DFT results

* Au2In in P63/mmc: GGA-PBE heat of formation -0.1 eV atom⁻¹
* Ru3Co4Ni in No. 38: GGA-PBEsol heat of formation 0.1 eV atom⁻¹
* CaPd2PAs in No. 99: SevenNet-l3i5 (machine-learned potential) heat of formation -0.8 eV atom⁻¹
* NbCoSi2 in P4/mmm: GGA-PBEsol heat of formation -0.4 eV atom⁻¹
* Pb2ZrTiO6 in No. 123: r²SCAN (remark: doubtful: it includes the strain energy of another functional's geometry) heat of formation -2.6 eV atom⁻¹
* K2SnGeCl6 in No. 123: PET-MAD-S 1.6 (machine-learned potential) heat of formation -1.5 eV atom⁻¹
* Pd2NiSi6 in No. 71: GGA-PBEsol heat of formation -0.3 eV atom⁻¹
* 10H-ZnS in P63mc: GGA-PBE heat of formation -0.8 eV atom⁻¹ [experiment: ZnS (phase not stated): formation enthalpy -48.5 kcal/mol (298 K)]
* Y2Zr2O7 pyrochlore: r2SCAN+D3(BJ) heat of formation -3.8 eV atom⁻¹ [experiment: Y2Zr2O7 (Fm-3m): formation enthalpy -985.18 kcal/mol (298 K)]
* SrSnHf2O6 in No. 25: revTPSS (remark: doubtful: it includes the strain energy of another functional's geometry) heat of formation -3.0 eV atom⁻¹
* In2AlP2As in No. 156: PBE+D4 heat of formation -0.3 eV atom⁻¹
* MgHg3Ge2Se8 in No. 5: GGA-PBE heat of formation -0.4 eV atom⁻¹
* Sr2In2AlPb in No. 156: GGA-PBE heat of formation -0.4 eV atom⁻¹
* B6NP2As3 in No. 156: GGA-PBEsol heat of formation -0.1 eV atom⁻¹
* IrFeCoSi in F-43m: DFT-LDA heat of formation -0.3 eV atom⁻¹
* Zn4InScO7 in No. 194: SevenNet-0 (machine-learned potential) heat of formation -1.9 eV atom⁻¹
* Co2Si in No. 194: GGA-PBE heat of formation -0.4 eV atom⁻¹ [experiment: Co2Si (Pnma): formation enthalpy -115 kJ/mol (298 K)]
* LiWO3 in Pm-3m: GGA-PBEsol heat of formation -2.1 eV atom⁻¹
* Rb2Co2Nb4O13 in C2/m: PBE+U heat of formation -2.6 eV atom⁻¹
* WNbCuAl5 in P4/mmm: SevenNet-l3i5 (machine-learned potential) heat of formation -0.2 eV atom⁻¹
* Sc2InN3 in No. 71: GGA-PBEsol (remark: doubtful: it includes the strain energy of another functional's geometry) heat of formation -1.3 eV atom⁻¹
* GaInBN3 in No. 38: GGA-PBEsol (remark: doubtful: it includes the strain energy of another functional's geometry) heat of formation 0.0 eV atom⁻¹
* TaWCo6 in No. 123: vdW-DF-cx heat of formation -0.2 eV atom⁻¹
* GaAl5N6 in No. 156: GGA-PBEsol heat of formation -1.3 eV atom⁻¹